compound  functional  remark  out-of-plane electronic dielectric constant of the film
film of SrF₂(110) on Pt(110)  r²SCAN+rVV10  this method missed its lab check  2.18
film of MgAl₂O₄(110) on IrO₂(100)  r²SCAN+rVV10  this method missed its lab check  2.94
P21/c La2Si2O7(011), distorted by relaxation, on Fm-3m Rh(110)  r²SCAN+rVV10  this method missed its lab check  3.26
film of ferroelectric orthorhombic HfO₂(100) on WSi₂(001)  r²SCAN+rVV10  this method missed its lab check  4.63
film of Y₂SiO₅(201̄) on Ta(110)  r²SCAN+rVV10  this method missed its lab check  3.35
Fm-3m BaF2(110) on P4/mmm TiAl(001)  r²SCAN+rVV10  this method missed its lab check  2.34
Fm-3m MgO(100) on Pm-3m FeCo(110)  r²SCAN+rVV10  this method missed its lab check  3.02
film of LaScO₃(001) on Au(110)  r²SCAN+rVV10  this method missed its lab check  4.73